HSE06 on r²SCAN geometries run on reduced-density amorphous InGaZnO4 (ρ = 5.24 g cm⁻³), Ga atom (bonded to 4 O; 3.20 Å from the defect) at interstitial H (charge -1; as a hydroxyl; nearest metals Ga at 2.6 Å, In at 2.7 Å, In at 2.7 Å, In at 2.9 Å and Zn at 3.0 Å) (remark: such values missed their lab check; a learned potential made the glass; metals trap two of the electrons, and in HSE06 such forms are almost never as stable as charge +1; includes a lasting rearrangement of the glass) finished: nuclear quadrupole coupling constant C_Q of ⁷¹Ga = -15.1 MHz